Computed values

formula  theory  remark  result
Nb(110)/K-terminated cubic perovskite-structured KMgF3(001) stack  r2SCAN+rVV10  the interface didn't stay intact; this method failed a lab check: a work of adhesion's change between two substrates  separation work 0.28 J/m²; W_adh (upper limit 2 × metal surface energy) 0.28 J/m²; equilibrium contact angle 152 deg
Ge(110) with a cubic GaN(110) overlayer  r2SCAN+rVV10  -  ideal work of separation (W_sep) 1.81 J/m²; shortest nearest-neighbor distance across the interface 1.94 Å; interfacial dipole -0.49 eV
R-3c Ga2O3(10-11) on Fm-3m CaO(100)  r2SCAN+rVV10  -  ideal work of separation (W_sep) 1.15 J/m²; shortest nearest-neighbor distance across the interface 1.90 Å; interfacial dipole 2.56 eV
SrNb2O6(011) with a TiSi2(111) (Fddd) overlayer  r2SCAN+rVV10  this method failed a lab check: work of separation  ideal work of separation (W_sep) 0.82 J/m²
SiC2N4(100) with a Pt3Te4(0001) overlayer  r2SCAN+rVV10  this method failed a lab check: work of separation  ideal work of separation (W_sep) 0.45 J/m²
KLuS2(10-14) with a ZnPtF6(01-12) overlayer  r2SCAN+rVV10  -  ideal work of separation (W_sep) 0.42 J/m²; shortest nearest-neighbor distance across the interface 2.26 Å; interfacial dipole 1.46 eV
Pnma ZrPtGe(001) on P63mc InN(10-10)  r2SCAN+rVV10  this method failed a lab check: work of separation  ideal work of separation (W_sep) 2.16 J/m²
Ni(111) on Zr-ended SrZrO3(010) (orthorhombic perovskite structure)  r2SCAN+rVV10  this method failed a lab check: a work of adhesion's change between two substrates  separation work 1.53 J/m²; W_adh (upper limit 2 × metal surface energy) 1.53 J/m²; equilibrium contact angle 112 deg
Rh(111)/antifluorite-structured Li2O(110) stack  r2SCAN+rVV10  this method failed a lab check: a work of adhesion's change between two substrates  separation work 1.49 J/m²; W_adh (upper limit 2 × metal surface energy) 1.49 J/m²; equilibrium contact angle 116 deg
TlBiS2(0001) with a Na3P(0001) overlayer  r2SCAN+rVV10  -  ideal work of separation (W_sep) 0.76 J/m²; shortest nearest-neighbor distance across the interface 2.68 Å; interfacial dipole -1.22 eV
Zn(0001)/B-terminated aluminium diboride-structured HfB2(0001) stack  r2SCAN+rVV10  -  separation work 2.43 J/m²; W_adh (upper limit 2 × metal surface energy) 1.15 J/m²; equilibrium contact angle 0 deg; equilibrium interface separation deq 2.05 Å
FeAs2(101) with a TbMg(100) overlayer  r2SCAN+rVV10  this method failed a lab check: work of separation  ideal work of separation (W_sep) 3.21 J/m²
FeAs2(010) with a CdGeAs2(101) overlayer  r2SCAN+rVV10  -  ideal work of separation (W_sep) 0.71 J/m²; shortest nearest-neighbor distance across the interface 2.59 Å; interfacial dipole -0.39 eV
Ba5Ta4O15(0001) with a ZrIr3(111) overlayer  r2SCAN+rVV10  this method failed a lab check: work of separation  ideal work of separation (W_sep) 1.28 J/m²
MgWO4(11-1) with a LaSb(100) overlayer  r2SCAN+rVV10  this method failed a lab check: work of separation  ideal work of separation (W_sep) 0.72 J/m²
LaP(100) with a BaSnO3(100) overlayer  r2SCAN+rVV10  -  ideal work of separation (W_sep) 2.92 J/m²; shortest nearest-neighbor distance across the interface 2.48 Å; interfacial dipole 0.14 eV